DFT results

Formula & Symmetry & System & Functional & Remark & Result \\
\hline
rhombohedral TiNb3W3Al & R3, #146 & +1.5% uniaxial strain along [11-20] & PBEsol & - & N(E) within ~0.2 eV of EF 0.644 states/eV per atom; E_strain 2.884 meV/atom; stress along the uniaxial loading direction (positive for tension) 3.708 GPa \\
rhombohedral Sb2Se2Te & R-3m, #166 & at 2 GPa & HSE06+D3 & - & computed energy gap 0.49 eV \\
monoclinic VW2S6 & Cm, #8 & - & r2SCAN+D3(BJ) & - & ρ 6.438 g/cm³; average nearest-neighbor distance 2.370 Å; lattice parameter along the a axis 12.16 Å; cell length b 3.172 Å; unit-cell parameter c 9.481 Å; conventional unit-cell parameter β 120.5 ° \\
tetragonal MoAu8 & I4/mmm, #139 & on the lattice of MoIr8 & PBEsol & - & N(E) within ~0.2 eV of EF 0.706 states/eV per atom; degree of spin polarisation around EF 6.52 %; max. atomic spin moment ms 0.674 μB \\
tetragonal Y3ZnGa2 & I4/mmm, #139 & +3% biaxial strain in the (001) plane & r2SCAN & - & lattice parameter along the a axis 5.186 Å; unit-cell parameter c 20.80 Å; ρ 5.600 g/cm³; average nearest-neighbor distance 3.105 Å; minimum first-shell distance around Y 3.103 Å; largest Y–ligand distance in the first coordination shell 3.140 Å \\
cubic K2ZrTaS6 & Fm-3m, #225 & - & r2SCAN & - & ρ 3.745 g/cm³; average nearest-neighbor distance 2.642 Å; lattice parameter along the a axis 9.874 Å; mean bond length between the S site and its 2 nearest neighbours 2.468 Å \\
monoclinic TaVPd10 & C2/m, #12 & - & PBEsol & - & heat of formation -0.32 eV per atom \\
tetragonal CaCoGe & P4/nmm, #129 & at 6 GPa & HSE12s & - & N(E) within ~0.2 eV of EF 0.323 states/eV per atom \\
cubic PuGe3 & Pm-3m, #221 & - & HSEsol & not the ground state & N(E) within ~0.4 eV of EF 0.433 states/eV per atom; max. atomic spin moment ms 4.794 μB \\
NbVRu3Si2 & R3m & +3% biaxial strain in the (0001) plane & r2SCAN & doubtful: the gap is so narrow that the bands may be crossed or inverted & computed direct gap Eg,dir 0.655 eV \\
tetragonal LiCd2GaTe4 & I-42m, #121 & on the lattice of LiCd2InTe4 & PET-OMAD-S (machine-learned potential) & - & C44 18.47 GPa; Poisson's ratio (Hill) 0.280; longitudinal sound velocity vl (polycrystalline) 2.960 km s⁻¹; speed of sound (shear waves, polycrystal) 1.637 km s⁻¹; Debye characteristic temperature from elastic data 168.8 K \\
trigonal Sn3SeTe2 & P-3m1, #164 & P3m1 order with 17% unlike pairs & HSE06 & doubtful: it includes the strain energy of another functional's geometry & energy relative to the P-3m1 ordering with 33% unlike pairs -0.199 meV/atom \\
Pb2MgCdSn2Se6 & C2 & - & r2SCAN & - & computed energy gap 0.44 eV \\
orthorhombic CdHg4Se3STe & C2221, #20 & +1% biaxial strain in the (010) plane & Stillinger-Weber (force field) & - & E_strain 1.087 meV/atom; mean in-plane normal stress in the tension-positive convention 0.612 GPa \\
tetragonal Ag2Bi2ZrO4Se2 & I4/mmm, #139 & - & SCAN0 & - & computed energy gap 2.21 eV \\
Re5Si & Cmmm & - & HSE06 & - & computed energy gap 0.00 eV \\
monoclinic NiWSe4 & P2/c, #13 & +0.75% uniaxial strain along [100] & HSE06 & - & mean atomic volume 18.8 A^3/atom \\
orthorhombic Pb2ZnTe3 & Immm, #71 & - & HSE06 & - & computed energy gap 0.00 eV \\
orthorhombic Ti4Mn3Ru & Pmmm, #47 & -2.4% biaxial strain in the (001) plane, other dimensions held & PBEsol & - & average nearest-neighbor distance 2.510 Å; minimum first-shell distance around Ru 2.518 Å; largest Ru–ligand distance in the first coordination shell 2.598 Å \\
tetragonal Mn3CoPtNi & P4mm, #99 & - & AM05 & - & N(E) within ~0.2 eV of EF 0.657 states/eV per atom; degree of spin polarisation around EF 18.68 %; max. atomic spin moment ms 3.569 μB \\
tetragonal Fe7Pt2Co5 & P4/mmm, #123 & - & LDA & doubtful: it includes the strain energy of another functional's geometry & heat of formation 0.02 eV per atom \\
tetragonal Ta5Nb4 & I4/mmm, #139 & -3% uniaxial strain along [001] & r2SCAN & - & N(E) within ~0.2 eV of EF 1.337 states/eV per atom; E_strain 7.990 meV/atom; stress along the uniaxial loading direction (positive for tension) -4.594 GPa \\
orthorhombic LiHg2InS4 & Pmn21, #31 & - & MACE-MPA-0+D3(BJ) (machine-learned potential) & - & Hill shear modulus 14.48 GPa; Hill Young's modulus EH 39.35 GPa; Poisson's ratio (Hill) 0.359; longitudinal sound velocity vl (polycrystalline) 3.420 km s⁻¹; speed of sound (shear waves, polycrystal) 1.602 km s⁻¹; Debye characteristic temperature from elastic data 186.2 K \\
CsSbN2 & Fd-3m & - & r2SCAN & doubtful & harmonic mean of the directional hole effective masses 1.513 m_e \\